1. V_As near the Al2O3/GaAs(001) interface (Ga-terminated GaAs), interface 1 (cation-terminated upper (001) face of GaAs under Al2O3), 1.7 Å into GaAs: HISS (remark: one site in one model; a metastable level in HSE06; the defect moves or rebonds away from this site; the same calculation in HSE06 missed its lab check) trap energy ET − EV for the -2/-3 transition, with respect to the GaAs valence band 0.67 eV